We ran rev-vdW-DF2 on an ordered monolayer of the carboxylic acid C5H10O2 (R-COOH → RCOO* + ½ H2, R = butyl) on clean platinum (111) surface (molecules packed at 3.75 per nm², 1 to a cell) and found that its number of gauche bonds in the tails is 0 per cell, its mean number of bonds to the surface is 2 per molecule and its mean bond length from the molecule's O to the surface's Pt is 2.12 Å.

We ran rev-vdW-DF2 on an ordered monolayer of the silanetriol C18H40O3Si (O-H* + R-Si(OH)3 → O-Si(OH)2R* + H2O, R = octadecyl) on hydroxylated monoclinic HfO2(-111), with 2.3 terminal OH and 2.3 bridging OH per nm² (2.29 molecules per nm², 1 per cell) (remark: the silanes aren't cross-linked; protons moved, so the layer isn't quite the equation's product; includes a rearrangement of the surface) and found that its number of gauche bonds in the tails is 0 per cell, its mean number of bonds to the surface is 2 per molecule, its bond length from the molecule's Si to the surface's O is 1.64 Å and its bond length from the molecule's O to the surface's Hf is 2.16 Å.

When an ordered monolayer of the carboxylic acid C12H24O3 (R-COOH → RCOO* + ½ H2, R = 11-hydroxyundecyl) on adsorbate-free RuAl(110) (molecules packed at 5.32 per nm², 2 to a cell) is calculated with rev-vdW-DF2 (remark: r2SCAN+rVV10's magnetism here may be an artefact), the number of gauche bonds in the tails is 0 per cell, the mean number of bonds to the surface is 2 per molecule, the mean bond length from the molecule's O to the surface's Al is 1.90 Å and the mean bond length from the molecule's O to the surface's Ru is 2.15 Å.

When an ordered monolayer of the alcohol C10H5F17O (R-OH → RO* + H*, R = 1H,1H,2H,2H-perfluorodecyl, H* on a surface anion) on bare tetragonal SrTiO3(001), TiO2-ended (molecules packed at 3.3 per nm², 1 to a cell) is calculated with rev-vdW-DF2, the number of gauche bonds in the tails is 0 per cell, the mean number of bonds to the surface is 1 per molecule and the bond length from the molecule's O to the surface's Ti is 1.83 Å.

When an ordered monolayer of the phosphonic acid C8H19O3P (R-PO(OH)2 → RPO3H* + ½ H2, R = octyl) on bare (001) facet of the β polymorph of Mo2N (molecules packed at 3.69 per nm², 2 to a cell) is calculated with rev-vdW-DF2 (remark: r2SCAN+rVV10's magnetism here may be an artefact; protons moved, so the layer isn't quite the equation's product), the number of gauche bonds in the tails is 0 per cell, the mean number of bonds to the surface is 3 per molecule and the mean bond length from the molecule's O to the surface's Mo is 2.17 Å.

We ran rev-vdW-DF2 on an ordered monolayer of the thiol C12H23F3S (R-SH → RS* + H*, R = 12,12,12-trifluorododecyl, H* on a surface anion) on adsorbate-free GaN(10-10) (molecules packed at 2.43 per nm², 2 to a cell) and found that its number of gauche bonds in the tails is 0 per cell, its mean number of bonds to the surface is 1.5 per molecule and its mean bond length from the molecule's S to the surface's Ga is 2.42 Å.

We ran rev-vdW-DF2 on an ordered monolayer of the phosphonic acid C4H11O3P (R-PO(OH)2 → RPO3H* + ½ H2, R = butyl) on clean palladium (111) surface (molecules packed at 3.81 per nm², 1 to a cell) (remark: r2SCAN+rVV10's magnetism here may be an artefact) and found that its number of gauche bonds in the tails is 0 per cell, its mean number of bonds to the surface is 2 per molecule and its mean bond length from the molecule's O to the surface's Pd is 2.14 Å.